First-principles data

| Formula | Symmetry | Case | Functional | Frequency of the lowest Γ-point optical mode (negative values denote imaginary frequencies) [cm-1] |
|---|---|---|---|---|
| ordered AlAs0.5Sb0.5 | P-4m2, tetragonal | biaxially strained by -2% in the (001) plane | DFT-PBEsol | 71.11 |